Task: estimate the DFT-LDA result for monoclinic SnPbHgO2Cl2 (Cm) (remark: doubtful: the cell and its end members may not have kept one structure).
Answer: Pb2HgO2Cl2–Sn2HgO2Cl2 mixing energy (C2/m endmembers as reference) -4.613 meV atom⁻¹